Simulation summary

PBEsol gives the point defect N_Ge in monoclinic ordered Si₀.₅Ge₀.₅ [C2/m] (-1% biaxial strain in the (112̄0) plane (cubic {110}), 12.5% N substitution) an a-axis lattice constant of 6.721 Å, a unit-cell edge length b of 3.772 Å, a cell length c of 6.713 Å, a mean distance between the dopant and its 4 nearest neighbours of 2.188 Å and a ΔV_atom/V_atom of -4.266 %.